Computed values

Within DFT (r2SCAN), Bi2 Mn1 O6 Ti1(1 0 0) (space group P21) is found to have a surface formation energy of 0.70 J/m².

Within DFT (r2SCAN), Al3 Te5(0 2 1) (space group P21) (remark: may be polar) is found to have a surface formation energy of 0.26 J/m².

Al1 Cd1 Li2(3 3 1) (space group F-43m) was studied in DFT (r2SCAN), where its surface formation energy equals 0.86 J/m².

Within r2SCAN+rVV10, the (110) surface of CsSbCl3 (space group Pm-3m) is found to have a surface formation energy of 0.04 J/m².